Calculated properties

Crystal	Case	Functional	¹⁴N isotropic hyperfine coupling constant [MHz]	¹⁴N anisotropic hyperfine constant b (A∥ = a + 2b) [MHz]	¹⁴N quadrupole coupling constant e²qQ/h [MHz]	Atomic spin population (Voronoi partitioning) [electrons]
wurtzite aluminium nitride	Zr-for-Al substitution complexed with a vacant N site, charge 0, spin 1, about Cs symmetry, nucleus: N with 4 Al at 1.90 to 1.94 Å and 1 Zr at 2.86 Å, 2.86 Å from the atom with the most spin	DD-PBE0 on HSE06 geometries	8.52	0.90	0.67	0.055